Simulation summary

| compound | space group | method | G [GPa] | Young's modulus of elasticity [GPa] | ν | crystal density [g/cc] | inverse volume compressibility [GPa] | universal anisotropy index A^U | observed |
|---|---|---|---|---|---|---|---|---|---|
| BaZn2Si2O7 | Cmcm, No. 63 | r2SCAN | 29.7 | 80.9 | 0.36 | 4.31 | 90.2 | 1.2 | - |
| LaSc4Au5 | P4/mmm | r2SCAN | 37.3 | 100 | 0.34 | 10.5 | 105 | 0.26 | - |
| Mo2Se3S | P3m1 | r2SCAN+rVV10 | 36.2 | 88.2 | 0.22 | 6.39 | 39.6 | 4.2 | - |
| YAgHfS4 | Imma | r2SCAN | 25.5 | 68.0 | 0.33 | 5.10 | 67.6 | 0.59 | - |
| AuInS2 | I-42m, No. 121 | r2SCAN+rVV10 | 8.6 | 23.4 | 0.36 | 6.20 | 27.6 | 17 | - |
| TiCoIrPt | Pmmm, No. 47 | r2SCAN | 132 | 335 | 0.27 | 14.9 | 241 | 0.58 | - |
| LaCuGe | P63/mmc, No. 194 | r2SCAN | 48.7 | 122 | 0.26 | 6.91 | 82.0 | 0.32 | - |
| SiP2S6 | R3, No. 146 | r2SCAN+rVV10 | 20.8 | 51.0 | 0.23 | 2.54 | 25.0 | 5.7 | - |
| Sr2Mg12Sn7 | P-3 | r2SCAN | 28.9 | 71.2 | 0.23 | 3.98 | 44.2 | 0.19 | - |
| BeSe | P42/mnm, No. 136 | r2SCAN | 38.7 | 98.6 | 0.28 | 4.06 | 72.5 | 0.46 | BeSe (F-43m): bulk modulus = 92.2 GPa; BeSe (sphalerite, F-43m): density = 4.315 g/cm³ |
| Cu2FeGa | P4/mmm, No. 123 | r2SCAN | 65.0 | 170 | 0.31 | 8.61 | 145 | 0.59 | - |
| Ta9O21(AsO4) | I-4, No. 82 | r2SCAN | 85.8 | 224 | 0.30 | 7.41 | 189 | 1.4 | - |
| V12Fe3Ni | Pmmm, No. 47 | r2SCAN | 97.9 | 248 | 0.27 | 6.96 | 177 | 0.52 | - |
| CuSc5S4 | C2/m, No. 12 | r2SCAN | 57.9 | 145 | 0.25 | 3.87 | 97.3 | 0.72 | - |
| LaHfP2 | R-3m | r2SCAN | 66.8 | 166 | 0.24 | 7.14 | 108 | 0.97 | - |
| Na2CdSn | P63/mmc | r2SCAN | 20.5 | 49.2 | 0.20 | 4.23 | 25.4 | 0.68 | - |
| BaIrB | P4/nmm, No. 129 | r2SCAN+rVV10 | 27.4 | 69.8 | 0.27 | 7.60 | 40.1 | 12 | - |
| BaAuBi | P-6m2, No. 187 | r2SCAN+rVV10 | 23.3 | 59.9 | 0.29 | 9.23 | 44.3 | 0.51 | - |
| BaRh2Zn3 | Cmcm, No. 63 | r2SCAN | 24.4 | 66.9 | 0.37 | 7.71 | 82.9 | 1.1 | - |
| TaNi7 | P-6m2 | r2SCAN | 84.4 | 226 | 0.34 | 10.9 | 228 | 0.26 | - |
| VRu2Ir | Ama2, No. 40 | r2SCAN | 157 | 403 | 0.28 | 13.6 | 307 | 0.07 | - |
| Cs2MgF4 | I4/mmm, No. 139 | r2SCAN | 18.7 | 48.2 | 0.29 | 4.72 | 36.8 | 1.1 | - |
| Ba2YS3 | P-3m1 | r2SCAN+rVV10 | 35.8 | 89.9 | 0.26 | 4.60 | 61.5 | 1.4 | - |
| Sr2PdPt2 | Immm, No. 71 | r2SCAN | 33.0 | 87.6 | 0.33 | 9.64 | 82.4 | 1.0 | - |
| Sc6Zr2N | C2/c, No. 15 | r2SCAN | 42.9 | 108 | 0.26 | 3.97 | 75.1 | 0.17 | - |
| RhPtAl2 | I4/mmm, No. 139 | r2SCAN | 95.4 | 249 | 0.30 | 10.6 | 211 | 0.66 | - |
| GdScSi | I4/mmm | r2SCAN | 52.4 | 128 | 0.22 | 5.49 | 75.1 | 0.25 | - |
| Sc8SbTe3 | Pm, No. 6 | r2SCAN | 44.3 | 110 | 0.25 | 5.02 | 72.9 | 0.30 | - |
| La2Ni6Al | P-3m1, No. 164 | r2SCAN | 41.1 | 109 | 0.33 | 7.75 | 109 | 0.37 | - |
| Pt6CuGa | Fm-3m | r2SCAN | 69.0 | 189 | 0.37 | 18.4 | 242 | 0.45 | - |
| ScMgCuGa | F-43m, No. 216 | r2SCAN | 46.5 | 117 | 0.26 | 4.97 | 82.0 | 1.5 | - |
| V2WSi6 | C222, No. 21 | r2SCAN | 169 | 396 | 0.17 | 6.54 | 200 | 0.03 | - |